Computed values

Al5As2Sb3 (R3m, #160) was studied in SOGGA (remark: doubtful: it includes the strain energy of another functional's geometry), where its enthalpy of formation equals -0.1 eV/atom.
CuCoNiS4 (Imma, #74) was studied in TM, where its electronic density of states near the Fermi level (within about 0.4 eV) equals 0.400 states/eV per atom.
Within LDA, substitutional Br on the Te site in a sheet of ZrTe (1 in 18) is found to have a calculated energy gap between occupied and unoccupied states of 0.000 eV.
the Pt2Au (100) surface (I4/mmm, #139) (4.2 Å film) was studied in HSE06 (remark: doubtful: it includes the strain energy of another functional's geometry), where its surface energy σ equals 1.7 J m⁻².
Within HSE06, MgZrSn (P4/nmm, #129) (remark: doubtful: it includes the strain energy of another functional's geometry) is found to have an enthalpy of formation of -0.4 eV/atom.
the HgZnS2 (010) surface (Cm, #8) (7.9 Å film) was studied in PBEsol, where its CBM depth below vacuum equals 4.5 eV.
Within PBEsol, substitutional Ta on the Ti site in CaTiF6 (R-3, #148) (1 in 4) (remark: doubtful) is found to have a cell spin magnetic moment of 1 Bohr magnetons.
Within HSE06, Nb substituting for Ta (next to 3 Mo and 11 Ta) in Ta6Mo (R-3m) (1 in 24) is found to have a ΔE_sub of 0.1 eV.